First-principles data

Ca3Mg6SbP2As3 in P31m by PBEsol+D3(BJ) (remark: doubtful: it includes the strain energy of another functional's geometry) -> mixing energy relative to CaMg2PAs and CaMg2SbAs in the P3m1 structure 4.705 meV atom⁻¹